According to transition-state theory on optB88-vdW//r²SCAN+rVV10, the reaction Ru(dmbd)(CO)2* + H2 → Ru(dmbd)(CO)2(H2) (which leaves the surface) on amorphous Si3N4 with 4.3 NH2 and 4.3 NH per nm², carrying the product of Ru(dmbd)(CO)3 → Ru(dmbd)(CO)2* + CO (1.16 nm² cell, gas at 10 Pa) (remark: not checked against measurements; its edge-sharing tetrahedra may be unusually reactive; one patch of a glass that a learned potential made; the slab has a lower form) has a log10(net TOF / s⁻¹) at 150 °C, without competing reactions of -7.2, a log10(net TOF / s⁻¹) at 250 °C, without competing reactions of -4.9, a log10(net TOF / s⁻¹) at 350 °C, without competing reactions of -3.3 and a log10(net TOF / s⁻¹) at 450 °C, without competing reactions of -2.1. According to transition-state theory on rev-vdW-DF2//r²SCAN+rVV10, the reaction O-H* + HfCl4 → O-HfCl3* + HCl at a full inhibitor layer of 3-hexyne (bound by hexyne + H* → C6H11*; 2.5 per nm²) on non-crystalline HfO₂ with 6.7 surface OH groups per square nanometer (at a gas pressure of 10 Pa, in a 1.19 nm² simulation cell) (remark: not checked against measurements; includes a rearrangement of the surface; one patch of a glass that a learned potential made; with estimated vibrations) has a log10(net TOF / s⁻¹) at 150 °C, without competing reactions of 0.2, a log10(net TOF / s⁻¹) at 250 °C, without competing reactions of 0.1 and a log10(net TOF / s⁻¹) at 350 °C, without competing reactions of 0.1. According to transition-state theory on r²SCAN+rVV10, the reaction Hf(NEtMe)4 → C12H31HfN4* + H* (by C-H scission, on the surface's metal atoms; Hf(NEtMe)4 = tetrakis(ethylmethylamido)hafnium) on pristine TiN(100) (at a gas pressure of 10 Pa, in a 1.16 nm² simulation cell) (remark: this method missed its lab check on sticking probabilities; assumes that the H is carried off; crowded by its periodic images) has a log10(net TOF / s⁻¹) at 150 °C, without competing reactions of 1.0, a log10(net TOF / s⁻¹) at 250 °C, without competing reactions of 3.2, a log10(net TOF / s⁻¹) at 350 °C, without competing reactions of 4.0 and a log10(net TOF / s⁻¹) at 450 °C, without competing reactions of 3.9. According to transition-state theory on r²SCAN+rVV10, the reaction [C6H6N]* + Ru(tmm)(CO)3 → [C6H6N]Ru(tmm)(CO)2* + CO (Ru(tmm)(CO)3 = tricarbonyl(trimethylenemethane)ruthenium) at a full inhibitor layer of aniline (bound by aniline → C6H6N* + H*; 1.4 per nm²), less one molecule per cell, on dried amorphous SiO2, with strained, exposed Si and 1.4 free OH per nm² (1.45 nm² cell, gas at 10 Pa) (remark: not checked against measurements; an unconfirmed saddle; one patch of a glass that a learned potential made; the separated products may be too high; the slab has a lower form; with estimated vibrations) has a log10(net TOF / s⁻¹) at 150 °C, without competing reactions of -18.5, a log10(net TOF / s⁻¹) at 250 °C, without competing reactions of -15.2 and a log10(net TOF / s⁻¹) at 350 °C, without competing reactions of -12.9.